Simulation summary

formula, space group, system, method, result
ZrGeO4, I41/a, "Li substituting for Zr, 1 in 8", r2SCAN+D3(BJ)-ATM, net spin magnetization integrated over the cell 3 μB; largest local magnetic moment (spin contribution) 0.352 μB
LaYGa2, P4/mmm, "(110) surface, 20.5 Å film", r2SCAN meta-GGA, density of states within about 0.2 eV of the Fermi energy 0.522 states/eV per atom